DFT results

amorphous Al2O3 with 7.2 OH per nm², reaction C5H7O2* + H2 → Hacac + H* at a full inhibitor layer of acetylacetone (enol) (bound by Hacac + OH* → C5H7O2* + H2O; 3.6 per nm²), 1.11 nm² cell, gas at 10 Pa
functional: transition-state theory on r2SCAN+rVV10
remark: this method missed its lab check on layers' densities and losses; one patch of a glass that a learned potential made; the loss may only thin the layer; the slab has a lower form
log10 of the site-normalized net reaction rate in s⁻¹ at 150 °C, with competing channels neglected: -18.4
log10 of the site-normalized net reaction rate in s⁻¹ at 250 °C, with competing channels neglected: -14.4
log10 of the site-normalized net reaction rate in s⁻¹ at 350 °C, with competing channels neglected: -11.6
log10 of the site-normalized net reaction rate in s⁻¹ at 450 °C, with competing channels neglected: -9.7

monoclinic ZrO2 (space group P21/c), Te on O's site, on the O site with 4 Zr neighbours at a mean 2.21 Å, net spin 1 μB at charge +5 and 0 μB at charge +4, in a metastable form at charge +5
functional: HISS
remark: it has rearranged away from the named sites; one charge is never the lowest (negative U); an unsure charge correction; the host also self-traps holes; such values missed their lab check
vertical emission energy for radiative hole capture at charge state +4: 0.27 eV
vertical excitation energy from the VBM to the defect level, initial charge state +5: 2.46 eV

clean copper (111) surface, reaction HfCp(NMe2)3 → Hf(C5H5)(NMe2)2* + NMe2* (HfCp(NMe2)3 = (cyclopentadienyl)tris(dimethylamido)hafnium) at a full inhibitor layer of CF3COOH (bound by CF3COOH → C2O2F3* + ½ H2; 6.1 per nm²), 1.48 nm² cell
functional: rev-vdW-DF2//r2SCAN+rVV10
remark: not checked against measurements; a lower path may exist; from a constrained structure, not a true saddle; the inhibitors move aside, over an unknown barrier
apparent activation energy relative to the separated reactants: 5.40 eV
change in transition-state energy on inhibition, inhibited minus uninhibited, most favourable site on each surface: 5.59 eV

initially clean β-Si$_{3}$N$_{4}$(10$\bar{1}$0) with 4.5 N/nm² replaced by F (3 F per N), 1.32 nm² cell
functional: RPBE//r2SCAN+rVV10
remark: a rebuilt layer, which a real surface needn't reach
ΔE$_{vac}$ vs. the unmodified surface (referenced to the potential deep in the slab): 0.78 eV

AlSb (aluminum antimonide) (space group F$\bar{4}$3m), 1/2[1$\bar{1}$0](111) slip, in the shuffle set, under 3% compressive strain along the plane's normal, counting the work against that constant stress
functional: LDA on r2SCAN geometries
remark: not checked against measurements
unstable stacking fault energy γ$_{usf}$ with in-plane relaxation also allowed: 700 mJ/m²

InGaZnO$_{4}$ (amorphous, low density, 4.75 g/cm³), O atom (bonded to 1 In, 1 Ga and 2 Zn; 2.68 Å from the defect) at interstitial H (charge -1; as a hydroxyl; nearest metals In at 2.5 Å, Zn at 2.5 Å, In at 2.8 Å, Ga at 2.9 Å and In at 3.0 Å)
functional: HSE06 on r2SCAN geometries
remark: such values missed their lab check; a learned potential made the glass; metals trap two of the electrons, and in HSE06 such forms are almost never as stable as charge +1
electric quadrupole coupling constant C_Q of the O-17 nucleus: 3.36 MHz

the reaction CH3NCH2* → CH3NCH* + H* on Si-terminated C54-TiSi2(111)
functional: harmonic transition-state theory on optB88-vdW//rev-vdW-DF2
remark: the same calculation in rev-vdW-DF2 missed its lab check on barriers
log10(k$_{1}$/s⁻¹), forward step, T = 200 °C: 4.6
log10(k$_{1}$/s⁻¹), forward step, T = 300 °C: 6.0
log10(k$_{1}$/s⁻¹), forward step, T = 400 °C: 7.1
log10 of the reverse rate constant in s⁻¹ at 300 °C, per site at unit coverages: 6.6
log10 of the reaction probability per gas-surface collision at 300 °C: 0.0

Pca2₁ ZrO$_{2}$ with 18.8% Bi on cation sites, compensated by vacancies on 4.69% of O sites, stress-free, one quasi-random Zr26Bi6O61 cell, uniform polarization reversal with oxygen crossing the cation planes, through Pbcm
functional: r2SCAN meta-GGA
remark: the same calculation in r2SCAN+rVV10 missed its lab check; a more distorted form of the stress-free polar phase is lower; real films switch at far lower fields
theoretical intrinsic coercivity from the steepest slope of the polarization-reversal path, forward: 16.3 MV/cm
intrinsic coercive field for backward switching, from the steepest slope of the energy path: 11.1 MV/cm

solid Zr(C9H19O4Si2)2(OSiMe3)2 (C9H19O4Si2 has SMILES C[Si](C)(C)OC(=O)C=C([O-])O[Si](C)(C)C), molecular crystal, space group C2/c, 2 formula units per primitive cell
functional: r2SCAN+rVV10//rev-vdW-DF2
remark: the same calculation in rev-vdW-DF2 missed its lab check on differences between like compounds; melting and decomposition are ignored; the volume may be wrong, to judge by measurements
log10(p$_{vap}$/Pa) at 25 °C: -4.5
log10(p$_{vap}$/Pa) at 75 °C: -0.6
log10(p$_{vap}$/Pa) at 125 °C: 2.4
log10(p$_{vap}$/Pa) at 175 °C: 4.6
sublimation temperature at 1 Torr vapor pressure: 393 K

the reaction (EtCp)* → cyclo[C(CHCH3)CHCHCHCH]* + H* on Rh(111)
functional: harmonic transition-state theory on rev-vdW-DF2
remark: this method missed its lab check on barriers
log10(k$_{1}$/s⁻¹), forward step, T = 200 °C: 10.3
log10(k$_{1}$/s⁻¹), forward step, T = 300 °C: 10.8
log10(k$_{1}$/s⁻¹), forward step, T = 400 °C: 11.2
log10 of the reverse rate constant in s⁻¹ at 300 °C, per site at unit coverages: 6.1

PtAl (space group P2$_{1}$3), antisite Pt on the Al sublattice
functional: PBEsol + dilute-defect thermodynamics
remark: not checked against measurements
apparent defect formation energy at 300 °C, stoichiometric composition: 1.56 eV
apparent activation energy of defect formation at 300 °C for a 0.2 at.% Al excess: 3.85 eV
apparent activation energy of defect formation at 300 °C for a 0.2 at.% Pt excess: 0.00 eV

C (space group Fd-3m), B on C's site next to N on C's site, charge 0, atom: B with 3 C at 1.57 Å and 1 N at 1.60 Å, part of the defect
functional: r2SCAN ΔSCF
remark: such values missed their lab check, which had only other elements
B 1s core-level binding energy shift relative to substitutional B on the C site in charge state -1: 2.22 eV
B 1s BE shift due to initial-state effects, relative to the B-on-C defect at q = -1: 2.12 eV
final-state contribution to the B 1s core-level shift relative to B on the C site in charge state -1: 0.10 eV

Al$_{3}$Ta (tantalum trialuminide) (space group I4/mmm), antisite Al on the Ta sublattice, D022 structure
functional: RPBE + defect scattering theory
remark: not checked against measurements; only the initial slope, as a whole at.% may add far less; may not be converged with the cell's size; spin-orbit coupling would change it
Δρ$_{0}$,avg/c in the dilute limit: 153 μΩ cm per at.%

wurtzite-type GaN with magnesium substituted on 16.7% and titanium on 16.7% of the cation sites, (0001) film at -2% biaxial strain, one quasi-random Ga32Mg8Ti8N48 cell
functional: r2SCAN+rVV10
CN_eff(Ga): 3.9
average bond distance of Ga to its bonded neighbors: 1.931 angstrom
CN_eff(Mg): 3.9
average bond distance of Mg to its bonded neighbors: 2.029 angstrom
CN_eff(Ti): 3.9
average bond distance of Ti to its bonded neighbors: 1.911 angstrom

Al$_{5}$Mo (space group R$\bar{3}$c)
functional: r2SCAN meta-GGA
remark: not checked against measurements
Al s contribution to the projected density of states at the Fermi level: 10 %
Al-p fraction of the projected DOS at the Fermi energy: 44 %
Al-d fraction of the projected DOS at the Fermi energy: 4 %
Mo s contribution to the projected density of states at the Fermi level: 1 %
Mo-p fraction of the projected DOS at the Fermi energy: 1 %
Mo-d fraction of the projected DOS at the Fermi energy: 41 %

amorphous HfO$_{2}$ with 6.7 OH/nm², HfCl4 adsorbed on a full inhibitor layer of butylphosphonic acid (bound by BuPO3H2 + OH* → PC4H10O3* + H2O; 3.3 per nm²), 1.19 nm² cell
functional: ωB97M-V//r2SCAN+rVV10
remark: not checked against measurements; it binds more strongly between the inhibitors; one patch of a glass that a learned potential made
non-dissociative adsorption energy (negative if bound): -1.57 eV

reaction Ir(Cp)* → Ir* + (Cp)* on Ir(111) precovered with 5.8 O per nm², 1.03 nm² cell
functional: harmonic transition-state theory on optB88-vdW//rev-vdW-DF2
remark: the same calculation in rev-vdW-DF2 missed its lab check on clean surfaces' barriers; DFT didn't follow the whole path
log10(k$_{1}$/s⁻¹), forward step, T = 200 °C: -14.2
log10(k$_{1}$/s⁻¹), forward step, T = 300 °C: -9.9
log10(k$_{1}$/s⁻¹), forward step, T = 400 °C: -6.9
log10 of the reverse rate constant in s⁻¹ at 300 °C, per site at unit coverages: -4.3

bixbyite indium(III) oxide (space group Ia$\bar{3}$), Cr substitutional on In, charge 0, spin 3/2, on the In site with 6 O at a mean 2.18 Å, about S6 symmetry, nucleus: O with 4 In at 2.13 to 2.22 Å, 4.02 Å from the atom with the most spin, mean of 6 alike
functional: PBEsol on HSE06 geometries
isotropic ¹⁷O hyperfine constant A$_{iso}$: -0.38 MHz
b(¹⁷O) in A∥ = a + 2b: -0.18 MHz
C$_{Q}$(¹⁷O): 1.45 MHz
atomic spin population (Voronoi partitioning): 0.001 electrons

4H-SiC (space group P63mc), vacancy of C, 4H polytype, charge +1, spin 1/2, on the quasi-cubic site of C, about Cs symmetry
functional: HSE06 hybrid DFT
net unpaired spin on all carbon atoms combined: 0.27 electrons
net unpaired spin on all silicon atoms combined: 0.73 electrons

the reaction Mo(Cp)* → Mo(cyclo[CCHCHCHCH])* + H* on Mo/N-terminated β-Mo2N(001)
functional: harmonic transition-state theory on RPBE//rev-vdW-DF2
log10(k$_{1}$/s⁻¹), forward step, T = 200 °C: 2.2
log10(k$_{1}$/s⁻¹), forward step, T = 300 °C: 3.9
log10(k$_{1}$/s⁻¹), forward step, T = 400 °C: 5.2
log10 of the reverse rate constant in s⁻¹ at 300 °C, per site at unit coverages: 7.2

Ta at the Σ5 (310)[001] symmetric tilt grain boundary in bcc Mo, 1.27 solute atoms per nm²
functional: RPBE
remark: the same calculation in r2SCAN missed its lab check; the solute's site lies off the boundary plane
solute segregation energy from its most stable site in bulk Mo to the most favourable segregation site (negative for exothermic segregation): 0.01 eV

gas-phase dissociative electron attachment e⁻ + HfCl2(OMe)2 → HfCl(OMe)2 + Cl⁻
functional: B2GP-PLYP-D3(BJ)//ωB97X-D3(BJ)
remark: not checked against measurements
minimum energy thermochemically required for the reaction at 0 K: 1.85 eV

gas-phase dissociative electron attachment e⁻ + SnH2(NMe2)2 → SnH(NMe2)2⁻ + H
functional: PBE0-D3(BJ)//ωB97X-D3(BJ)
remark: not checked against measurements
minimum energy thermochemically required for the reaction at 0 K: 0.87 eV

one Cu adatom on free-standing monolayer 1H-MoS$_{2}$ with two S vacancies, one per face at the closest possible separation, under 6% biaxial tensile strain, at the transition state for passing through
functional: r2SCAN+rVV10
distance from the sheet's mid-plane: 0.49 angstrom
Cu Bader charge: -0.40 e
Hirshfeld magnetic moment of Cu: 0.04 μB
total magnetization: 1 μB
minimum Cu–Mo distance: 2.37 angstrom
ΔE$_{def}$(sheet): 0.51 eV